Simulation summary

compound, space group, case, method, remark, result
Be, P63/mmc, +0.8% biaxial strain in the (0001) plane, PET-OMAD-S (machine-learned potential), -, "energy relative to the unstrained cell 0.878 meV/atom; mean in-plane stress, positive in tension 2.205 GPa"
Al1 In1 O3, R3c, under biaxial strain of +1.5% in the (0001) plane, SevenNet-l3i5 (machine-learned potential), -, "energy relative to the unstrained cell 6.281 meV/atom; mean in-plane stress, positive in tension 6.203 GPa"
TaNbMn2Ru4, R-3m, -1% biaxial strain in the (0001) plane, MACE-MPA-0 (machine-learned potential), -, "energy relative to the unstrained cell 4.152 meV/atom; mean in-plane stress, positive in tension -4.517 GPa"
Al1 Bi1 Ga1 Sb1, P3m1, under biaxial strain of -0.75% in the (0001) plane, WC, -, "energy relative to the unstrained cell 1.274 meV/atom; mean in-plane stress, positive in tension -0.835 GPa"
Al1 As3 In2, Pm, +1.2% strain applied along the [100] axis, PBEsol, -, "energy relative to the unstrained cell 0.943 meV/atom; uniaxial stress, positive in tension 0.969 GPa"
In2Al3NP4, Cm, "+2% biaxial strain in the (010) plane, other dimensions held", MACE-MPA-0 (machine-learned potential), -, "energy relative to the unstrained cell 10.38 meV/atom; mean in-plane stress, positive in tension 3.954 GPa"
WMoN2, Cc, -3% biaxial strain in the (001) plane, r2SCAN, doubtful, energy relative to the unstrained cell 34.87 meV/atom
Ba3Sn2As4, P21/c, "+3.6% uniaxial strain along [001], other dimensions held", LDA, doubtful, energy relative to the unstrained cell 8.757 meV/atom
ZnTe, F-43m, -1% biaxial strain in the (111) plane, bond-order (force field), -, "energy relative to the unstrained cell 1.748 meV/atom; mean in-plane stress, positive in tension -1.039 GPa"
hcp Li, P63/mmc, "biaxially strained by +3.6% in the (11-20) plane, cell otherwise fixed", MEAM (force field), -, "energy relative to the unstrained cell 4.858 meV/atom; mean in-plane stress, positive in tension 0.957 GPa"
hexagonal graphite (C), -, under biaxial strain of +3% in the (0001) plane, LDA, -, "energy relative to the unstrained cell 55.99 meV/atom; mean in-plane stress, positive in tension 33.98 GPa"
Pb2 Se1 Te1, R-3m, under biaxial strain of -1% in the (0001) plane, PBE, -, "energy relative to the unstrained cell 1.384 meV/atom; mean in-plane stress, positive in tension -0.651 GPa"